Computed values

At the r²SCAN with HSE06 band edges level, N$_{\mathrm{O}}$ in lutetium orthoniobate (P2/c, no. 13) (at (0.26, 0.44, 0.98), Wyckoff 4g, synthesis conditions most conducive to this defect) (remark: further charges may be stable) shows a formation energy with Fermi level at valence band top (charge +3) of -2.71 eV, a formation energy with Fermi level at valence band top (charge +2) of -1.17 eV, a formation energy with Fermi level at valence band top (charge +1) of 0.79 eV, a formation energy with Fermi level at valence band top (charge 0) of 2.64 eV and a formation energy with Fermi level at valence band top (charge -1) of 4.43 eV.